Simulation summary

We ran r2SCAN shifted to the HSE06 gap on Fr2Tl3F5 (C2/m, no. 12) and found that its onset of direct absorption at 1 per μm is 3.69 eV, its theoretical onset above band gap is 0.00 eV, its onset of direct absorption at 10 per μm is 4.24 eV, its direct absorption at 589 nm is 0.00 per μm and its efficiency of an ideal solar cell 0.5 μm thick by direct absorption is 0.6 %.